Computed values

At the AMSET without the carriers' screening of phonons (r²SCAN's bands fitted to HSE06's, with spin-orbit coupling) level, Cu2ZnTiTe4 in P-42m (temperature: 900, bands: hse06, carriers: holes, doping: 19) shows a mobility of holes at 900 K by AMSET of 24 cm²/(V s), a mobility of holes at 900 K by AMSET along the second-best axis of 34 cm²/(V s), a share of polar phonons in the pure crystal's scattering of holes at 900 K of 89 %, a rate at which polar phonons scatter holes in the pure crystal at 900 K of 84.7 per ps, a mobility with 10¹⁹ holes per cm³ at 900 K by AMSET of 19 cm²/(V s) and a conductivity with 10¹⁹ holes per cm³ at 900 K by AMSET of 31 S/cm.
According to r²SCAN+rVV10, HgPt2Te3 in P-3m1 has an energy of formation of -0.40 eV per atom.